Calculated properties

r2SCAN+rVV10 gives Li₆CaI₈ (Fm3̄m, #225) a nearest neighbours (Li–I) of 3.01 Å and a nearest neighbours (Ca–I) of 3.08 Å.
r2SCAN+U+rVV10 predicts that C₄H₈CoO₇ (P1̄, #2) has an other spins edge below the valence band top of 0.15 eV and an other spins edge above the conduction band bottom of 0.09 eV.
DFT-r2SCAN gives Rb₃AcSb₂O₆ (P3̄m1, #164) an electrons per atom (filled shells, Rb 4p) of 5.9, a band centre from the valence band top (filled shells, Rb 4p) of -9.90 eV, an electrons per atom (filled shells, Ac 6d) of 1.3, a band centre from the valence band top (filled shells, Ac 6d) of -2.48 eV, an electrons per atom (filled shells, Ac 5f) of 0.6 and a band centre from the valence band top (filled shells, Ac 5f) of -1.81 eV.
DFT-r2SCAN predicts that TaSn₂ (Fddd, #70) has a wavelength (dip in reflectance) of 440 nm and a reflectance (dip in reflectance) of 48 %.
r2SCAN+U gives K₉Fe₂O₇ (P2₁3, #198) an electrons per atom (filled shells, K 3p) of 5.9, a band centre from the valence band top (filled shells, K 3p) of -13.75 eV, an electrons per atom (filled shells, Fe 3d) of 6.0, a band centre from the valence band top (filled shells, Fe 3d) of -3.96 eV, an electrons per atom (filled shells, O 2p) of 5.3 and a band centre from the valence band top (filled shells, O 2p) of -1.73 eV.
DFT-r2SCAN gives Sr₂AuSn (P4/mmm, #123) an interband ε2 (3 eV) of 7.3 and an interband ε2 (5 eV) of 4.8.
DFT-r2SCAN predicts that Y₄AgAl₁₂ (Im3̄m, #229) has a shear modulus of 56.7 GPa, a Young's modulus of 138 GPa, a Poisson ratio of 0.22, a density of 4.00 g/cm³, a hydrostatic bulk modulus of 82.0 GPa and a universal anisotropy index of 0.01.
DFT-r2SCAN predicts that Er₃CoSi₃ (C2/m, #12) has a states at the Fermi level of 0.56 per eV per atom.